1. Mg8Pd2Ag (C2/m): r²SCAN V/N 18.8 Å³ per atom